DFT results

Within r2SCAN+rVV10, an O atom (bonded to N, and to Co of the surface) of intact adsorbed N2O on bare Co(0001) (coverage 1.19 per nm²) (remark: at best metastable, as a reacted form is lower) is found to have a length of the O–N bond of 1.37 Å, an O(adsorbate)-Co(surface) bond distance of 1.86 Å and a Δz above the uppermost heavy atom of the adsorbate-free surface of 2.0 Å.